DFT results

| crystal | space group | system | functional | result |
|---|---|---|---|---|
| Sr3Pd4As4 | Immm, orthorhombic | - | r2SCAN | ρ_ph(300 K) along the best-conducting direction (r2SCAN, SOC-corrected where applicable) 63.03 μΩ·cm |
| Zr4NbC5 | I4/mmm, tetragonal | - | r2SCAN | ρ_ph(300 K) along the best-conducting direction (r2SCAN, SOC-corrected where applicable) 22.16 μΩ·cm |
| Cu3SiS4 | I-42m | - | r2SCAN | ρ_ph(300 K) along the best-conducting direction (r2SCAN, SOC-corrected where applicable) 58.01 μΩ·cm |
| Sc2AsS | I4_1/amd, tetragonal | spin-orbit: if heavy | r2SCAN | ρ_ph(300 K) along the best-conducting direction (r2SCAN, SOC-corrected where applicable) 18.65 μΩ·cm; r2SCAN electrical resistivity anisotropy ratio (max/min, including any SOC correction) 1.05; electrical resistivity due to phonon scattering at 77 K in the Ziman approximation, using r2SCAN with any correction for spin-orbit interaction 2.07 μΩ·cm; r2SCAN phonon-limited temperature coefficient of resistivity α at room temperature with any correction for spin-orbit coupling 0.383 % per K; r2SCAN Drude scattering time τ of electrons at room temperature, including any SOC correction 11.1 fs; plasma frequency ω_p (r²SCAN, with any spin-orbit correction) 4.83 eV |